DFT results

bare bixbyite In2O3(111), surface In atom (bonded to 4 O, and to 2 F of the adsorbate; 1.2 Å below the adsorbate-free surface's top heavy atom) beside reacted F2 (split into 2 × F (on In)), coverage 0.56 per nm² by HSE06 ΔSCF on r2SCAN+rVV10 geometries (remark: its lab check passed, but had no case like this; its calibration, in a metal, may not carry over; other products may be lower) → BE(In 3d5/2) relative to E_vac of the surface prior to adsorption (single-line experimental calibration) 450.11 eV
β-Ga2O3 (C2/m), Fe on Ga's site next to Mg on Ga's site, in its lowest form at each charge by HSE06 hybrid DFT (remark: the supercell may bias an open shell's anisotropy; not checked against measurements) → minimum principal component of the elastic dipole tensor for q = 0 (positive = expansive) -0.7 eV, P2 (q = 0), elastic dipole tensor eigenvalue with P1 ≤ P2 ≤ P3 (positive for expansion) 1.0 eV, elastic dipole tensor, max. principal value (q = 0, > 0 for expansion) 4.5 eV